Simulation summary

According to SOGGA11, Ta replacing Cu in Cu3Au-type PtCu$_{3}$ (substituted fraction x = 1/24) has a density of states within about 0.4 eV of the Fermi level of 0.359 states/eV per atom.